When CaZn2P2 (P-3m1, #164) is calculated with HSE06 with spin-orbit coupling where it matters, averaged at 300 K, over all directions, the mean hole mass in HSE06 is 0.43 mₑ.

We ran HSE06 with spin-orbit coupling where it matters, averaged at 300 K, over all directions on chalcopyrite MgSiAs2 and found that its mean hole mass in HSE06 is 0.37 mₑ.

We ran HSE06 with spin-orbit coupling where it matters, averaged at 300 K, over all directions on BaCdSbF (P4/nmm, #129) and found that its mean hole mass in HSE06 is 0.41 mₑ.

We ran HSE06 with spin-orbit coupling where it matters, averaged at 300 K, over all directions on cubic CdS (F-43m, #216) and found that its mean hole mass in HSE06 is 0.97 mₑ. In experiments on CdS (P63mc), the hole mass is 0.8 m_e (300 K).

We ran HSE06 with spin-orbit coupling where it matters, averaged at 300 K, over all directions on InO (I4/mmm) and found that its mean hole mass in HSE06 is 0.37 mₑ.